First-principles data

orthorhombic ordered Sr0.5Ca0.5Au2 [Immm] by r2SCAN meta-GGA (remark: metallic, and in good metals electrons carry most of the heat) -> K/μ 3.26, longitudinal elastic wave velocity (vl) 2.89 km s⁻¹, shear-wave speed cs 1.35 km s⁻¹, average sound velocity 1.52 km s⁻¹, Debye temp. 157 K, minimal lattice thermal conductivity (k_min) 0.37 W m⁻¹ K⁻¹
hexagonal SrFe2In9 [P6/mmm] by r2SCAN meta-GGA (remark: metallic, and in good metals electrons carry most of the heat) -> K/μ 1.97, longitudinal elastic wave velocity (vl) 3.41 km s⁻¹, shear-wave speed cs 1.88 km s⁻¹, average sound velocity 2.09 km s⁻¹, Debye temp. 216 K, minimal lattice thermal conductivity (k_min) 0.48 W m⁻¹ K⁻¹
monoclinic Ba2Zn2ClF7 [P2_1/m] by r2SCAN meta-GGA -> K/μ 2.28, longitudinal elastic wave velocity (vl) 4.54 km s⁻¹, shear-wave speed cs 2.39 km s⁻¹, average sound velocity 2.67 km s⁻¹, Debye temp. 317 K, minimal lattice thermal conductivity (k_min) 0.82 W m⁻¹ K⁻¹
cubic Bi2Zr2O7 [Fd-3m] by r2SCAN meta-GGA -> K/μ 2.17, longitudinal elastic wave velocity (vl) 5.91 km s⁻¹, shear-wave speed cs 3.16 km s⁻¹, average sound velocity 3.53 km s⁻¹, Debye temp. 436 K, minimal lattice thermal conductivity (k_min) 1.2 W m⁻¹ K⁻¹